- CrBO3 [R-3c]: DFT (r2SCAN) largest spin moment on one atom 2.903 μB
- Na₂MnCl₄ [Pbam]: revPBE largest spin moment on one atom 4.521 μB
- TiBiFeRuO6 [R3]: hybrid DFT (HSE06) largest spin moment on one atom 4.099 μB
- K4ZnAs2 [R-3m], neutral K vacancy (10-fold site), 28-atom cell: DFT (PBEsol) largest spin moment on one atom 0.051 μB
- Cr₂I₂ClBr₃, nanosheet: MS2 largest spin moment on one atom 2.756 μB
- HfTiMo2O8 [P2]: DFT (PBE) (remark: doubtful) largest spin moment on one atom 1.636 μB
- Mn2AsPS6, sheet: hybrid DFT (HSE06) largest spin moment on one atom 2.183 μB
- As2FeAlO6 [R3m]: LDA+U largest spin moment on one atom 4.239 μB